r²SCAN run on bulk GaAs (F-43m) in which 3.7% of the arsenic sites are occupied by tellurium (impurity density 8.1×10²⁰ cm⁻³), neutral dopants arranged periodically, cell fixed to the undoped r2SCAN cell (remark: rough, as the carriers share unlike valleys) finished: direction-averaged linear strain of the lattice at zero stress = 0.570 %, fractional lattice constant change divided by dopant number density = 7.00 Å³
r²SCAN run on SnO2 (P42/mnm) with Ce on 6.25% of the Sn sites (1.7×10²¹ cm⁻³), periodic array of neutral dopants, at the undoped r2SCAN lattice (remark: not checked against measurements) finished: direction-averaged linear strain of the lattice at zero stress = 0.626 %, c-axis lattice strain upon cell relaxation = 0.764 %, fractional change in lattice spacing normal to c if the supercell were relaxed = 0.557 %, fractional lattice constant change divided by dopant number density = 3.63 Å³, computed ΔEg from dopant-induced strain only = -0.223 eV
r²SCAN run on Si3Ge in the P-4m2 structure with 2.08% substitution of Ge by Sn (2.5×10²⁰ cm⁻³), periodically doped ordered alloy, neutral impurities, r2SCAN cell parameters from before doping (remark: not checked against measurements) finished: direction-averaged linear strain of the lattice at zero stress = 0.083 %, c-axis lattice strain upon cell relaxation = 0.086 %, fractional change in lattice spacing normal to c if the supercell were relaxed = 0.082 %, fractional lattice constant change divided by dopant number density = 3.31 Å³, computed ΔEg from dopant-induced strain only = 0.005 eV
r²SCAN run on Si3Ge in the P-4m2 structure with 6.25% substitution of Ge by Sn (7.5×10²⁰ cm⁻³), periodically doped ordered alloy, neutral impurities, r2SCAN cell parameters from before doping (remark: not checked against measurements) finished: direction-averaged linear strain of the lattice at zero stress = 0.250 %, c-axis lattice strain upon cell relaxation = 0.260 %, fractional change in lattice spacing normal to c if the supercell were relaxed = 0.246 %, fractional lattice constant change divided by dopant number density = 3.32 Å³, computed ΔEg from dopant-induced strain only = 0.016 eV
r²SCAN run on Ta-doped SnO2 (P42/mnm, 2.08% of Sn sites substituted, 5.7×10²⁰ cm⁻³), neutral dopants arranged periodically, cell fixed to the undoped r2SCAN cell (remark: not checked against measurements) finished: direction-averaged linear strain of the lattice at zero stress = 0.108 %, c-axis lattice strain upon cell relaxation = 0.105 %, fractional change in lattice spacing normal to c if the supercell were relaxed = 0.110 %, fractional lattice constant change divided by dopant number density = 1.88 Å³, computed ΔEg from dopant-induced strain only = -0.038 eV
r²SCAN run on Si-substituted GaN (P63mc, Ga-site dopant fraction 2.78%, dopant concentration 1.2×10²¹ cm⁻³), neutral dopants arranged periodically, cell fixed to the undoped r2SCAN cell (remark: not checked against measurements) finished: direction-averaged linear strain of the lattice at zero stress = -0.003 %, c-axis lattice strain upon cell relaxation = 0.078 %, fractional change in lattice spacing normal to c if the supercell were relaxed = -0.043 %, fractional lattice constant change divided by dopant number density = -0.02 Å³, computed ΔEg from dopant-induced strain only = -0.003 eV
r²SCAN run on Te-substituted GaN (P63mc, N-site dopant fraction 6.25%, dopant concentration 2.7×10²¹ cm⁻³), neutral dopants arranged periodically, cell fixed to the undoped r2SCAN cell (remark: not checked against measurements) finished: direction-averaged linear strain of the lattice at zero stress = 2.407 %, c-axis lattice strain upon cell relaxation = 2.809 %, fractional change in lattice spacing normal to c if the supercell were relaxed = 2.205 %, fractional lattice constant change divided by dopant number density = 8.76 Å³, computed ΔEg from dopant-induced strain only = -0.504 eV
r²SCAN run on zinc-blende SiC (3C, F-43m) containing 7.6×10²⁰ N atoms/cm³ in place of 1.56% of the Si atoms, ordered array of charge-neutral dopants, undoped r2SCAN cell parameters, dopant point group 3m (remark: not checked against measurements) finished: direction-averaged linear strain of the lattice at zero stress = -0.133 %, fractional lattice constant change divided by dopant number density = -1.76 Å³, computed ΔEg from dopant-induced strain only = -0.003 eV